Simulation summary

crystal & system & functional & remark & ²H quadrupole coupling constant C_Q [MHz] & η$_Q$ \\
\hline
amorphous InGaZnO4 of low density (5.24 g/cm³) & H atom (neighbours Ga at 1.57 Å (which has 3 O), Zn at 1.87 Å (2 O); nearest O at 2.83 and 2.83 Å; H at 2.24 Å) at an O vacancy holding two H (charge 0; as two H on metals; the missing O was bonded to 2 Ga and 1 Zn; nearest metals Zn at 1.7 Å, Ga at 2.0 Å, Ga at 2.7 Å, Zn at 2.8 Å and Zn at 3.5 Å) & LAK on r2SCAN geometries & such values missed their lab check, which had only other elements; a learned potential made the glass; includes a lasting rearrangement of the glass & 0.081 & 0.23 \\